Computed values

We ran PBEsol on Ag2HgPbS2Se2 (No. 42) and found that its Debye temperature ΘD from the average sound velocity is 152.2 K.

When the barium calcium silicide BaCaSi (No. 62) is calculated with r2SCAN, the Debye temperature ΘD from the average sound velocity is 250.4 K.